First-principles data

Q: What does DFT-r2SCAN give for Ti2Fe3Ge (P63/mmc, no. 194)?
A: The mass density is 6.93 g/cm3, the energy relative to the most stable decomposition products is -14 meV per atom, the cohesion energy is 4.92 eV/atom and the density of states at the Fermi energy is 0.38 per eV per atom.

Task: estimate the DFT-r2SCAN result for Zr6Rh7Al16 (Fm-3m, no. 225) (remark: the magnetic order is undecided).
Answer: net spin moment 0.08 Bohr magnetons per atom

Task: estimate the DFT-r2SCAN result for La4N (Pm-3m, no. 221) (non-spin-polarized).
Answer: mean atomic volume 28.8 Å³/atom

Q: What does r2SCANh give for Sr16Y7Bi8TiO48 (P1, no. 1) (remark: the magnetic order is undecided)?
A: The net spin moment is 0.01 Bohr magnetons per atom.

Q: What does DFT-r2SCAN give for a neutral vacancy on the B sublattice (V_B) in Rb3Y(BO3)2 (P-3m1, no. 164)?
A: The vacancy-induced Δμ_tot is 1 μB.

Q: What does DFT-r2SCAN give for Lu2Re3Si5 (P4/mnc, no. 128)?
A: The weighted surface energy γ̄ (Wulff shape) is 1.85 J/m², the surface area fraction of the dominant form on the equilibrium crystal shape is 45 %, the particle flatness (Wulff model) is 1.309, the particle elongation (Gibbs–Wulff construction) is 1, the sphericity of the Wulff shape is 0.94 and the formation energy ΔE_f for a 5 nm crystallite is -0.350 eV/atom.

Q: What does DFT-r2SCAN give for the (001) facet of DyNi2P2 (I4/mmm, no. 139) (non-spin-polarized)?
A: The E_surf is 1.49 J/m².

Task: estimate the r2SCAN+rVV10 result for Sc4SnTe3 (I4/mmm, no. 139).
Answer: bulk elastic modulus 68 GPa

Q: What does DFT-r2SCAN give for Hf2Co2Ga (P4/mbm)?
A: The root mean square Fermi velocity is 2.76 10⁵ m/s.

Task: estimate the DFT-r2SCAN result for the (10-1) facet of Nb3NiSi3 (C2/m, no. 12) (non-spin-polarized).
Answer: E_surf 2.31 J/m²

Task: estimate the r2SCAN+rVV10 result for Na2MgCl4 (Pbam, no. 55).
Answer: mean atomic volume 21.7 Å³/atom

Task: estimate the an optimally tuned hybrid (PBE-based, with a spin-orbit correction) result for chalcopyrite CdSiAs2.
Answer: calculated difference between the minimum direct gap and the fundamental gap with the optimally tuned hybrid functional 0.00 eV

Task: estimate the DFT-r2SCAN result for YAgTe2 (P-421m).
Answer: electronic contribution to the dielectric constant from r2SCAN 9.56

Task: estimate the DFT-HSE06 result for anhydrite (CaSO4).
Answer: calculated E_g 8.12 eV

Task: estimate the DFT-r2SCAN result for the (001) facet of HfNbNi6 (Pmm2, no. 25) (remark: on the first side of (001), O next to Hf and Ni, H to Ni).
Answer: H2O dissociated-state energy with the fragments next to each other (r2SCAN meta-GGA) -1.94 eV

Q: What does DFT-r2SCAN give for the (10-11) facet of Zr4O (R-3, no. 148)?
A: The electron work function is 3.25 eV.

Q: What does RPBE give for Co3Pd5 (P4/mmm) (remark: on (001))?
A: The C_dl (RPBE) is 15.6 μF/cm² and the PZC (RPBE) is -0.07 V.

Q: What does DFT-r2SCAN give for the (332) facet of Zr4SiAs (P4/mcc, no. 124)?
A: The electron work function is 3.89 eV.

Q: What does r2SCAN, with faces that a learned potential relaxed and DFT didn't give for Mn6Fe7 (R-3m)?
A: The E_f (5 nm NP, from slabs relaxed by MLIP, not DFT) is 0.263 eV/atom.

Q: What does DFT-HSE06 give for Ag8Hg3Sn4NbSe16 (P1, no. 1)?
A: The calculated smallest direct band-gap energy E_g,dir is 0.61 eV.

Q: What does DFT-r2SCAN give for RbKCl2 (R-3m)?
A: The enthalpy of formation is -2.23 eV/atom.

Q: What does r2SCANh give for AgCd2AlO4 (I-42m, no. 121)?
A: The mean atomic volume is 14.2 Å³/atom.

Q: What does r2SCAN+rVV10 give for Na2AgGdBr6 (R-3, no. 148)?
A: The mean atomic volume is 29.2 Å³/atom.

Task: estimate the r2SCANh result for LiCu11(PO4)4 (Cm).
Answer: enthalpy of formation -1.42 eV/atom

Task: estimate the r2SCANh result for chalcopyrite MgSnP2.
Answer: calculated E_g 2.29 eV

Q: What does r2SCAN+U+rVV10 give for Ni7RuO16 (P-3m1, no. 164) (remark: the magnetic order is undecided)?
A: The net spin moment is 0.08 Bohr magnetons per atom.

Q: What does r2SCAN+rVV10 give for the (110) facet of Ba4SbAsO (I4mm, no. 107)?
A: The E_surf is 0.57 J/m².

Task: estimate the DFT-r2SCAN result for Fe6Sn2Si (P-62m).
Answer: highest magnetic moment on any atom 2.62 μB, spontaneous magnetization 1.27 T, modulus of the electron spin polarization P(E_F) 33 % and E(lowest non-FM order) − E(FM) 8 meV per magnetic atom

Q: What does DFT-r2SCAN give for the (201) facet of epsilon-CoSi (non-spin-polarized)?
A: The E_surf is 2.25 J/m².

Task: estimate the DFT-r2SCAN result for SrSiN2 (P21/c, no. 14).
Answer: bulk elastic modulus 110 GPa

Task: estimate the the study of a defect (r2SCAN, along one configuration coordinate) result for Ge incorporated on the P sublattice (Ge_P) in B3 AlP.
Answer: FWHM of the defect emission band at 300 K 0.33 eV and defect electron-phonon coupling strength (Huang-Rhys S) 7.2

Q: What does DFT-r2SCAN give for verbeekite (PdSe2)?
A: The enthalpy of formation is -0.32 eV/atom.